[DFT-HSE06] tetragonal SnAg₂MgS₄ (P4̄2m, tetragonal), substitutional arsenic impurity at the sulfur site (As_{S}), sublattice concentration 1/16: computed widest gap near the Fermi level = 1.001 eV, computed gap between filled and empty levels = 1.001 eV, net spin moment of the cell = 1 μB, largest spin moment on one atom = 0.363 μB
[DFT-HSE06] monoclinic ordered Hg₀.₄Zn₀.₆Se (Cm, monoclinic), neutral zinc-on-mercury antisite defect (Zn_{Hg}) (site 2 of 2), periodic cell with 30 atoms: computed widest gap near the Fermi level = 0.883 eV, computed gap between filled and empty levels = 0.883 eV
[DFT-r2SCAN] tetragonal CrMo₃Nb₄(110) surface (P4/mmm, tetragonal), film thickness 6.7 Å (remark: doubtful): work function = 4.62 eV
[DFT-r2SCAN] orthorhombic CdBeSe₂ (Pna2₁, orthorhombic), substitutional antimony impurity at the selenium site (Sb_{Se}) (site 1 of 2), sublattice concentration 1/16: computed widest gap near the Fermi level = 1.391 eV, computed gap between filled and empty levels = 0.319 eV
[r2SCAN+SOC] trigonal Sn₆CuAu₃Ni₂ (P3̄m1, trigonal), neutral copper-on-gold antisite defect (Cu_{Au}) (next to 1 Cu, 1 Ni and 6 Sn), 36-atom cell, chemical potentials of the pure elements: formation energy = 0.49 eV
[vdW-DF-cx] 4H-CdBr₂, 2D sheet, N = 4 layers: ionization energy = 7.31 eV
[r2SCAN+SOC] WP2 (C2/m), Bi substituting for P (6-fold site), 1 in 24: density of states within about 0.4 eV of the Fermi level = 0.321 states/eV per atom
[BLYP] orthorhombic Al₃Ni₅(100) surface (Pbam, orthorhombic), film thickness 9.9 Å: density of states within about 0.2 eV of the Fermi level = 0.537 states/eV per atom
[DFT-r2SCAN] tetragonal Al₂Cu₂Ca(100) surface (I4/mmm, tetragonal), film thickness 8.3 Å: work function = 3.84 eV
[HISS] YPd2Ga (Pnma), (110) surface, 7.6 Å film: work function = 3.94 eV
[DFT-HSE06] trigonal CrMo₇N₈ (P3m1, trigonal), substitutional indium impurity at the molybdenum site (In_{Mo}) (site 3 of 3), sublattice concentration 1/14 (remark: doubtful: it includes the strain energy of another functional's geometry): substitution energy = 2.05 eV
[DFT-PBEsol] monoclinic Sn₂SrRb₂Se₄(100) surface (C2/m, monoclinic), film thickness 7.9 Å: ionization energy = 4.67 eV
[DFT-PBEsol] rock-salt ZrN, substitutional platinum impurity at the zirconium site (Pt_{Zr}), sublattice concentration 1/27 (remark: doubtful): substitution energy = 5.85 eV
[DFT-r2SCAN] rhombohedral AgNiPt₂ (R3̄m, rhombohedral): lattice constant a = 2.766 Å, lattice constant c = 26.78 Å, density = 15.63 g/cm³, mean distance to the nearest neighbour = 2.633 Å, shortest distance between two atoms = 2.588 Å
[HSEsol] orthorhombic Zn₄CdSe₄Te (Imm2, orthorhombic): computed smallest direct gap = 1.496 eV
[DFT-PBEsol] tetragonal Cu₃NiCo₃(100) surface (I4mm, tetragonal), film thickness 6.2 Å: mean distance to the nearest neighbour = 2.385 Å, distance between the film's outermost nuclei = 4.926 Å, shortest distance between two atoms = 2.314 Å
[vdW-DF2] K2CdN12 (C2/m), neutral O interstitial, 45-atom cell: net spin moment of the cell = 2 μB, largest spin moment on one atom = 0.823 μB
[DFT-HSE06] anti-CdI2-type Ti2O (P-3m1), P substituting for O, 1 in 9: substitution energy = 4.83 eV
[DFT-HSE06] rhombohedral CdPb₃S₂Se₂ (R3m, rhombohedral), substitutional arsenic impurity at the sulfur site (As_{S}) (next to 3 Cd and 3 Pb), sublattice concentration 1/8 (remark: doubtful: a hybrid seldom loses a moment, so this one has probably kept a false state from its start): computed widest gap near the Fermi level = 0.877 eV, computed gap between filled and empty levels = 0.000 eV, net spin moment of the cell = 0.000 μB, largest spin moment on one atom = 0.000 μB
[DFT-PBEsol] rhombohedral Fe₇Zr₆(101̄1) surface (R3̄m, rhombohedral), film thickness 8.5 Å: net magnetic moment = 0.77 μB/atom
[DFT-r2SCAN] rhombohedral Si₄C(112̄0) surface (R3̄m, rhombohedral), film thickness 7.0 Å: surface energy = 1.11 J/m2
[HSE06+D3(BJ)] In4S3Se3 (Pm), sheet, 1 layer (remark: doubtful): ionization energy = 5.42 eV
[DFT-PBEsol] zircon-type VGdO₄, substitutional yttrium impurity at the gadolinium site (Y_{Gd}), sublattice concentration 1/6: lattice constant a = 7.175 Å, lattice constant c = 6.283 Å, mean distance from the doped site to its 8 nearest neighbours = 2.365 Å, change in volume per atom = -0.496 %
[PET-MAD-S 1.6 (machine-learned potential)] rhombohedral Ag₆Pd₇ (R3̄m, rhombohedral): lowest optical phonon at the zone centre (negative if imaginary) = 32.11 cm⁻¹